Simulation summary

crystal  space group  theory  result  measured
rhombohedral NbGaO3  R-3  r²SCAN  net magnetic moment 0.00 μB/atom  -
Pd4H3  R-3m  PBEsol  density 10.86 g/cm³; states at Fermi level 0.26 per eV per atom  -
CsCl-type CsH  Pm-3m  r²SCAN  density 4.01 g/cm³; energy above competing phases 15 meV/atom; cohesive energy 1.75 eV/atom  CsH (Fm-3m): cohesive energy 82 kcal/mol (atomization energy per formula unit); CsH (rock salt, Fm-3m): density 3.42 g/cm³ (direct determination)
rhombohedral V2Sr3O8  R-3m  r²SCAN  density 4.48 g/cm³; energy above competing phases -101 meV/atom; cohesive energy 6.01 eV/atom  -